DFT results

r²SCAN+rVV10 run on a-SiO₂ at a surface coverage of 4.1 OH/nm², reaction (O)2GaMe* + H2O → (O)2Ga(OH)* + CH4 (co-reactant's ligand exchange; following O-H* + GaMe3 → O-GaMe2* + CH4 and then O-H* + O-GaMe2* → (O)2GaMe* + CH4; the grafted Ga is bonded to two O of the surface), 1.45 nm² supercell (remark: one patch of a glass that a learned potential made; charges from the smooth valence density) finished: net charge on the reacting Ga atom from Bader analysis of the transition state = 1.87 e, net charge on the reacting C atom from Bader analysis of the transition state = -0.46 e, net charge on the reacting O atom from Bader analysis of the transition state = -1.25 e, net charge on the reacting H atom from Bader analysis of the transition state = 0.44 e